DFT results

Crystal & Symmetry & Case & Method & Remark & Result \\
\hline
zirconium silicon sulfide (ZrSiS) & P4/nmm & +1.6% biaxial strain in the (110) plane & r2SCAN & - & energy relative to the unstrained cell 7.540 meV/atom; mean in-plane stress, positive in tension 4.302 GPa \\
ordered Hf$_{0.75}$Ti$_{0.25}$S$_2$ & - & free-standing 2D crystal, -1% biaxial strain in its plane & HSE06+D3(BJ) & - & ionization energy 6.64 eV \\
La3Y3TaNbSe14 & P1 & - & PBE & doubtful & hole mass (harmonic mean over directions) 0.490 m_e \\
Bi2O2Te & I4/mmm & - & PBEsol & - & volume 19.9 Å³ per atom \\
NiFe & Pmmm & - & MEAM (force field) & - & energy relative to the Pmmn order -34.31 meV/atom \\
Mn$_6$SSe$_4$Te & P3m1 & - & PBEsol & doubtful & formation energy -0.14 eV per atom \\
LiAlVP$_3$ & Ama2 & - & PBEsol & - & calculated band gap 0.00 eV \\
GaAlN2 & P3m1 & - & PET-OMat-S (machine-learned potential) & - & lowest optical phonon at the zone centre (negative if imaginary) 183.9 cm⁻¹ \\